With PBEsol on HSE06 geometries, we obtain for interstitial Ir in monoclinic HfO2 [P21/c] (charge +2, spin 1/2, about Ci symmetry, nucleus: Hf with 7 O at 2.04 to 2.23 Å, 7.03 Å from the atom with the most spin, mean of 2 alike) an atomic spin population (Voronoi partitioning) of 0.001 electrons.

Calculations on vanadium substituting for Si in 3C-silicon carbide [F-43m] (3C polytype, charge -1, spin 1, about Td symmetry, nucleus: Si with 4 C at 1.89 Å, 5.34 Å from the atom with the most spin, mean of 12 alike) with HSE yield an atomic spin population (Voronoi partitioning) of 0.001 electrons.

With r2SCAN on HSE06 geometries, we obtain for the point defect W_Hf in ordered Hf0.5Zr0.5O2 [Pc] (polar orthorhombic phase, Hf and Zr in alternate (001) planes, charge +1, spin 1/2, about C1 symmetry, nucleus: Zr with 7 O at 2.02 to 2.27 Å, 3.42 Å from the atom with the most spin) an atomic spin population (Voronoi partitioning) of 0.010 electrons.

Calculations on vanadium substituting for Zr in monoclinic zirconia [P2_1/c] (charge -1, spin 1, about C1 symmetry, nucleus: V with 7 O at 2.02 to 2.33 Å, part of the defect and with the most spin) with r2SCAN on HSE06 geometries yield an atomic spin population (Voronoi partitioning) of 1.871 electrons.